Computed values

aluminium nitride, vacancy-Be pair (Va_N–Be_Al), charge -1, spin 1/2, about Cs symmetry, nucleus: N with 4 Al at 1.88 to 1.90 Å, 1.9 Å from the atom with the most spin by HSE06 -> a_iso(¹⁴N) 17.6 MHz, ¹⁴N dipolar HFCC A_dip (A∥ = A_iso + 2A_dip) 1.50 MHz, ¹⁴N NQCC 0.13 MHz, η_Q 0.13, local spin population from Voronoi analysis 0.035 electrons, atomic s spin population ρ_s (PAW sphere) 0.006 electrons